At the DFT-PBEsol level, CsNbF₆ [R3̄, rhombohedral] (-1.5% axial strain along [0001] at fixed cross-section) (remark: without LO-TO splitting) shows a top zone-centre optical mode of 657 cm⁻¹.
According to DFT (LDA), diamond (C) (under biaxial strain of +2% in the (001) plane) (remark: without LO-TO splitting) has a top zone-centre optical mode of 1303 cm⁻¹. As measured, unstrained C (diamond, Fd-3m) has a highest zone-centre phonon of 1331 cm⁻¹ (Raman).
At the DFT-PBEsol level, ordered Mg₀.₂Zn₀.₈S₀.₈Se₀.₂ [R3m, rhombohedral] (remark: without LO-TO splitting) shows a top zone-centre optical mode of 387 cm⁻¹.
At the PET-OMAD-S (machine-learned potential) level, an ultrathin sheet of TiSnSSe₃ (uniaxially strained by -1% along a shortest lattice vector) (remark: without LO-TO splitting) shows a top zone-centre optical mode of 327 cm⁻¹.